DFT results

Task: estimate the r²SCAN result for an N vacancy with 2 F atoms added near the interface between HfO₂ and GaN(0001) (depth 1.5 Å in the GaN, Ga-polar (0001) face against HfO₂, interface 1) (remark: one site in one model; not checked against measurements).
Answer: passivation energy gain relative to 2 free F atoms (positive = bound), for charge 0 both with and without the added atoms 9.72 eV and passivation energy gain relative to 2 free F atoms (positive = bound), for charge -1 both with and without the added atoms 9.53 eV

Q: What does HISS give for V_O with 2 added F near the a-HfO₂/a-InGaZnO₄ interface (a-InGaZnO₄ side of interface 2, d = 2.0 Å) (remark: one site in one model; a nearby site is lower; a lower state of another sort isn't counted; a lower structure may be missing; the defect moves or rebonds away from this site; not checked against measurements)?
A: The passivation energy gain relative to 2 free F atoms (positive = bound), for charge +2 both with and without the added atoms is 6.74 eV, the E_bind(2 F) referenced to free atoms, positive for binding, at E_F = E_V of a-InGaZnO₄ is 6.74 eV and the total detachment energy of 2 F to free atoms, Fermi level at midgap of amorphous InGaZnO₄ is 6.74 eV.

Task: estimate the HISS result for an O vacancy with added 2 F near the interface of amorphous HfO2 on amorphous SiO2 (model 2) (1.0 Å into the amorphous HfO2 from interface 1) (remark: one site in one model; a lower structure may be missing; not checked against measurements).
Answer: E_bind(2 F) referenced to free atoms, positive for binding, at E_F = E_V of a-HfO₂ 3.75 eV and total detachment energy of 2 F to free atoms, Fermi level at midgap of amorphous HfO₂ 10.11 eV

Task: estimate the HISS result for an O vacancy with added 2 F near the interface of SiO2 on Si(001) (model 2) (a-SiO₂ side of interface 1, d = 5.2 Å) (remark: one site in one model; not checked against measurements).
Answer: passivation energy gain relative to 2 free F atoms (positive = bound), for charge 0 both with and without the added atoms 11.67 eV, binding energy of 2 F atoms with respect to free atoms, positive for bound, Fermi level at the Si valence-band edge 11.67 eV, binding energy w.r.t. 2 gas-phase F atoms (positive when bound), mid-gap Fermi level of Si 11.67 eV and binding energy of 2 F atoms with respect to free atoms, positive for bound, Fermi level at the Si conduction-band edge 11.67 eV

Q: What does r²SCAN give for V_O with 2 added F near the a-SiO₂/a-InGaZnO₄ interface (a-SiO₂ side of interface 1, d = 5.6 Å) (remark: one site in one model; a lower state of another sort isn't counted; not checked against measurements)?
A: The E_bind(2 F) referenced to free atoms, positive for binding, at E_F = E_V of a-InGaZnO₄ is 5.81 eV, the total detachment energy of 2 F to free atoms, Fermi level at midgap of amorphous InGaZnO₄ is 6.89 eV and the passivation energy gain relative to 2 free F atoms (positive = bound), for the Fermi level at E_C in a-InGaZnO₄ is 8.40 eV.

Q: What does HSE06+D3(BJ) give for a Se vacancy with added 2 F near the interface of amorphous Al2O3 on monolayer WSe2 (1.6 Å into the monolayer WSe2 from interface 1) (remark: one site in one model; includes a wider rearrangement of the stack; not checked against measurements)?
A: The passivation energy gain relative to 2 free F atoms (positive = bound), for charge 0 both with and without the added atoms is 9.23 eV, the passivation energy gain relative to 2 free F atoms (positive = bound), for charge -1 both with and without the added atoms is 9.42 eV, the binding energy (positive if bound) relative to 2 free F atoms (Fermi level at the VBM of monolayer WSe2) is 9.23 eV and the binding energy (positive if bound) relative to 2 free F atoms (Fermi level at mid-gap of monolayer WSe2) is 9.23 eV.

Q: What does r2SCAN+rVV10 give for an S vacancy with added 2 F near the interface of amorphous Al2O3 on monolayer MoS2 (1.5 Å into the monolayer MoS2 from interface 1) (remark: one site in one model; includes a wider rearrangement of the stack; an unsure charge correction; its depth differs with its charge; not checked against measurements)?
A: The passivation energy gain relative to 2 free F atoms (positive = bound), for charge -2 both with and without the added atoms is 8.50 eV.